Computed values

α-cristobalite SiO$_2$(101) with an F coverage of 4.9 nm⁻², ligand transfer F* + CH3OH → OCH3* + HF, which hands OCH3 to a top Si atom (originally bonded to 3 O and 1 F), in-plane supercell area: 1.63 nm2
functional: r2SCAN+rVV10
remark: not checked against measurements
pre-reaction adsorption energy, negative for a bound state: -0.44 eV
net reaction energy including product desorption, relative to the separated reactants: 0.28 eV
energy change from the separated reactants to the products as adsorbed, desorption not included: -0.06 eV
E$_{des}$(product): 0.34 eV

Cl-terminated Si(100)-(2×1) (one Cl per dimer atom), etch step Cl2(g) → Cl (on the site's neighbour Si) + Cl (on the site's own Si), with the surface's Si-Si parted (the first reaction of Cl2 near the Si-Si back bond of (*O)(*Si)(*SiCl)SiCl; O inserted in one of its back bonds), lateral cell size: 1.18 nm²
functional: RPBE//r2SCAN+rVV10
remark: not checked against measurements
pre-reaction adsorption energy (negative = favorable): 0.12 eV
E(product) − E(separated reactants): -0.78 eV